Formula & Symmetry & System & Theory & Remark & log10 permeability in atoms/(m·s) at 100 °C & log10 permeability in atoms/(m·s) at 400 °C & log10 permeability in atoms/(m·s) at 800 °C \\
\hline
CoAl & Pm-3m & Cl migration by the interstitial mechanism, under 1 bar each of HCl and H2, as if the solution stayed dilute and no compound formed & RPBE + harmonic transition-state theory on rescaled r2SCAN geometries and vibrations & not checked against measurements; run without spin, though r2SCAN would give the crystal moments; the small cell strains the interstitial, raising its energy; the small cell strains the saddle, raising its energy & -94.0 & -44.4 & -21.4 \\